{"compound": "single chromium adatom at a close-packed step of Ni(100)", "method": "transition-state theory on RPBE", "remark": "the same calculation in r2SCAN+rVV10 missed its lab check on barriers; the prefactor is assumed, and may be tenfold off", "exchange rate per path for step descent at 25 °C [s⁻¹]": 1.9, "exchange rate per path for step descent at 100 °C [s⁻¹]": 540, "exchange rate per path for step descent at 250 °C [s⁻¹]": 340000, "exchange rate per path for step descent at 400 °C [s⁻¹]": 1.2e+07}
{"compound": "a single Ru adatom at an A step (with a square microfacet), with W in every third site of its edge, of Ru(0001)", "method": "transition-state theory on PBEsol", "remark": "the same calculation in r2SCAN+rVV10 missed its lab check on barriers; the added element's arrangement is assumed; the prefactor is assumed, and may be tenfold off", "exchange rate per path for step descent at 25 °C [s⁻¹]": 13, "exchange rate per path for step descent at 100 °C [s⁻¹]": 2600, "exchange rate per path for step descent at 250 °C [s⁻¹]": 1.1e+06, "exchange rate per path for step descent at 400 °C [s⁻¹]": 3e+07}
{"compound": "one Pt adatom at the triangular-microfaceted B step of the Hf(0001) surface", "method": "transition-state theory on r2SCAN+rVV10 with PBEsol's prefactor", "remark": "this method missed its lab check on barriers; the slab's magnetism may be an artefact; the prefactor is assumed, and may be tenfold off", "exchange rate per path for step descent at 25 °C [s⁻¹]": 0.41, "exchange rate per path for step descent at 100 °C [s⁻¹]": 150, "exchange rate per path for step descent at 250 °C [s⁻¹]": 120000, "exchange rate per path for step descent at 400 °C [s⁻¹]": 4.8e+06}
{"compound": "one adsorbed Cu atom at an A-type step (square microfacet) of Cu(111) with an alternating Cu–Sn step edge", "method": "transition-state theory on RPBE with r2SCAN+rVV10's prefactor", "remark": "the same calculation in r2SCAN+rVV10 missed its lab check on barriers; the adatom is metastable, as it's lower once it enters or rearranges the surface; the added element's arrangement is assumed; the prefactor is assumed, and may be tenfold off", "exchange rate per path for step descent at 25 °C [s⁻¹]": 1.6e+09, "exchange rate per path for step descent at 100 °C [s⁻¹]": 7.3e+09, "exchange rate per path for step descent at 250 °C [s⁻¹]": 4.2e+10, "exchange rate per path for step descent at 400 °C [s⁻¹]": 1.1e+11}
{"compound": "Au monomer at an A step (square microfacet) on Ti(0001)", "method": "transition-state theory on r2SCAN+rVV10 with PBEsol's prefactor", "remark": "this method missed its lab check on barriers; the prefactor is assumed, and may be tenfold off", "exchange rate per path for step descent at 25 °C [s⁻¹]": 2e+08, "exchange rate per path for step descent at 100 °C [s⁻¹]": 1.2e+09, "exchange rate per path for step descent at 250 °C [s⁻¹]": 9.5e+09, "exchange rate per path for step descent at 400 °C [s⁻¹]": 3e+10}
{"compound": "one Hf adatom at the triangular-microfaceted B step of the Al(111) surface", "method": "transition-state theory on r2SCAN+rVV10", "remark": "this method missed its lab check on barriers; the adatom is metastable, as it's lower once it enters or rearranges the surface; the prefactor is assumed, and may be tenfold off; only a scale, as the barrier is under 3 kT", "exchange rate per path for step descent at 25 °C [s⁻¹]": 4.4e+11, "exchange rate per path for step descent at 100 °C [s⁻¹]": 5.9e+11, "exchange rate per path for step descent at 250 °C [s⁻¹]": 8.2e+11, "exchange rate per path for step descent at 400 °C [s⁻¹]": 9.8e+11}
{"compound": "one Nb adatom at the triangular-microfaceted B step of the Pt(111) surface", "method": "transition-state theory on r2SCAN+rVV10 with PBEsol's prefactor", "remark": "this method missed its lab check on barriers; the adatom is metastable, as it's lower once it enters or rearranges the surface; the slab's magnetism may be an artefact; the prefactor is assumed, and may be tenfold off; only a scale, as the barrier is under 3 kT", "exchange rate per path for step descent at 100 °C [s⁻¹]": 2.9e+11, "exchange rate per path for step descent at 250 °C [s⁻¹]": 6.3e+11, "exchange rate per path for step descent at 400 °C [s⁻¹]": 9.5e+11}
{"compound": "single platinum adatom at a close-packed step of Ir(100)", "method": "transition-state theory on r2SCAN+rVV10", "remark": "this method missed its lab check on barriers; the prefactor is assumed, and may be tenfold off", "exchange rate per path for step descent at 25 °C [s⁻¹]": 2.2e-15, "exchange rate per path for step descent at 100 °C [s⁻¹]": 5.8e-10, "exchange rate per path for step descent at 250 °C [s⁻¹]": 0.00087, "exchange rate per path for step descent at 400 °C [s⁻¹]": 2.3}